Crystal, Symmetry, Theory, Theoretical smallest direct gap [eV], measured
calcium chloride (CaCl2), P-3m1, r2SCAN+rVV10, 6.16, "CaCl2 (Pnnm): band gap = 10.5 eV (single crystal, XPS and quantum yield)"